Computed values

LAK with a full core hole on r2SCAN geometries run on amorphous InGaZnO4 (a-InGaZnO4), O atom (neighbours Ga at 1.84 Å (which has 3 O), Zn at 1.95 Å (5 O), Zn at 1.98 Å (5 O); 2.53 Å from the defect) at an O vacancy (charge 0; the missing O was bonded to 1 In, 1 Ga and 2 Zn; nearest metals Ga at 1.5 Å, Zn at 1.7 Å, In at 2.3 Å, Zn at 2.6 Å and Zn at 3.3 Å), broadening of 1 eV, energy axis shifted so the ZnO peak matches experiment (remark: such values missed their lab check; a learned potential made the glass) finished: O K-edge onset energy (σ = 0.25 Mb) = 531.66 eV, E_centroid (O K-edge XAS, 528–548 eV) = 538.71 eV, energy of the 1st of 5 peaks in the oxygen K-edge X-ray absorption spectrum = 534.7 eV, O K-edge absorption peak energy (2nd of 5 peaks) = 536.2 eV, oxygen K-edge NEXAFS peak position (3rd peak out of 5) = 538.1 eV, O K-edge XANES peak energy (peak 4 of 5) = 541.4 eV
r2SCAN with half a core hole run on amorphous In-Ga-Zn oxide (In:Ga:Zn = 1:3:6), O atom (neighbours Ga at 1.87 Å (which has 4 O), Zn at 1.90 Å (4 O), Zn at 1.95 Å (4 O), Zn at 2.21 Å (4 O)), defect-free, quenched sample 3, 1 eV broadening, energy scale calibrated to ZnO's measured peak (remark: such values missed their lab check; a learned potential made the glass) finished: O K-edge onset energy (σ = 0.25 Mb) = 532.93 eV, E_centroid (O K-edge XAS, 528–548 eV) = 538.97 eV, energy of the 1st of 2 peaks in the oxygen K-edge X-ray absorption spectrum = 534.8 eV, O K-edge absorption peak energy (2nd of 2 peaks) = 537.6 eV
LAK with a full core hole on r2SCAN geometries run on amorphous InZnO_x (In/Zn = 1/3), O atom (neighbours Zn at 1.94 Å (which has 5 O), In at 2.08 Å (5 O), In at 2.16 Å (6 O)), pristine, quenched model 2, 1 eV broadening, energies calibrated against the measured ZnO peak (remark: such values missed their lab check; a learned potential made the glass) finished: O K-edge onset energy (σ = 0.25 Mb) = 531.44 eV, E_centroid (O K-edge XAS, 528–548 eV) = 538.11 eV, energy of the 1st of 3 peaks in the oxygen K-edge X-ray absorption spectrum = 533.2 eV, O K-edge absorption peak energy (2nd of 3 peaks) = 535.3 eV, oxygen K-edge NEXAFS peak position (3rd peak out of 3) = 545.8 eV
r2SCAN with a full core hole run on amorphous In-Ga-Zn oxide (In:Ga:Zn = 3:1:2), O atom (neighbours Ga at 1.83 Å (which has 4 O), Zn at 1.98 Å (4 O), In at 2.16 Å (5 O), In at 2.57 Å (5 O); 3.87 Å from the defect) at an O vacancy (charge +2; the missing O was bonded to 3 In and 1 Zn; nearest metals Zn at 1.9 Å, In at 2.3 Å, In at 2.4 Å, In at 2.6 Å and In at 3.4 Å), 1 eV broadening, energy scale calibrated to ZnO's measured peak (remark: such values missed their lab check; a learned potential made the glass; includes a lasting rearrangement of the glass) finished: O K-edge onset energy (σ = 0.25 Mb) = 531.95 eV, E_centroid (O K-edge XAS, 528–548 eV) = 538.47 eV, energy of the 1st of 3 peaks in the oxygen K-edge X-ray absorption spectrum = 534.8 eV, O K-edge absorption peak energy (2nd of 3 peaks) = 537.5 eV, oxygen K-edge NEXAFS peak position (3rd peak out of 3) = 541.1 eV
r2SCAN with a full core hole run on amorphous In-Ga-Zn oxide (In:Ga:Zn = 5:1:6), O atom (of a hydroxyl; neighbours In at 2.14 Å (which has 5 O), In at 2.20 Å (6 O), Zn at 2.47 Å (5 O); H at 0.994 Å; 0.99 Å from the defect) at interstitial H (charge +1; as a hydroxyl; nearest metals In at 2.5 Å, In at 2.7 Å, In at 2.7 Å, Zn at 2.8 Å and Zn at 3.0 Å), 1 eV broadening, energy scale calibrated to ZnO's measured peak (remark: such values missed their lab check; a learned potential made the glass) finished: O K-edge onset energy (σ = 0.25 Mb) = 532.79 eV, E_centroid (O K-edge XAS, 528–548 eV) = 539.40 eV, energy of the 1st of 3 peaks in the oxygen K-edge X-ray absorption spectrum = 534.2 eV, O K-edge absorption peak energy (2nd of 3 peaks) = 538.6 eV, oxygen K-edge NEXAFS peak position (3rd peak out of 3) = 540.3 eV
r2SCAN with a full core hole run on In-Ga-Zn oxide (amorphous, 3:1:1 metal atomic ratio), O atom (neighbours In at 2.01 Å (which has 5 O), In at 2.08 Å (6 O), In at 2.16 Å (5 O); 2.69 Å from the defect) at an O vacancy (charge +2; the missing O was bonded to 2 In and 2 Zn; nearest metals Zn at 2.2 Å, In at 2.4 Å, In at 2.5 Å, Zn at 2.7 Å and Ga at 3.4 Å), broadening of 1 eV, energy axis shifted so the ZnO peak matches experiment (remark: such values missed their lab check; a learned potential made the glass) finished: O K-edge onset energy (σ = 0.25 Mb) = 531.25 eV, E_centroid (O K-edge XAS, 528–548 eV) = 538.39 eV, energy of the 1st of 4 peaks in the oxygen K-edge X-ray absorption spectrum = 532.8 eV, O K-edge absorption peak energy (2nd of 4 peaks) = 537.3 eV, oxygen K-edge NEXAFS peak position (3rd peak out of 4) = 540.4 eV, O K-edge XANES peak energy (peak 4 of 4) = 546.0 eV
r2SCAN with half a core hole run on In-Ga-Zn oxide (amorphous, 1:3:2 metal atomic ratio), O atom (neighbours Ga at 1.83 Å (which has 4 O), Ga at 1.87 Å (5 O), Ga at 1.96 Å (5 O)), pristine, quenched model 1, 1 eV broadening, energies calibrated against the measured ZnO peak (remark: such values missed their lab check; a learned potential made the glass) finished: O K-edge onset energy (σ = 0.25 Mb) = 533.04 eV, E_centroid (O K-edge XAS, 528–548 eV) = 539.68 eV, energy of the 1st of 3 peaks in the oxygen K-edge X-ray absorption spectrum = 535.2 eV, O K-edge absorption peak energy (2nd of 3 peaks) = 539.7 eV, oxygen K-edge NEXAFS peak position (3rd peak out of 3) = 541.4 eV